Computed values

hcp Re (space group P63/mmc)
functional: PBEsol
electrical resistivity at 300 K: 12.3 μΩ-cm
measured: resistivity = 18.9 μΩ cm (273 K, electrical conductivity)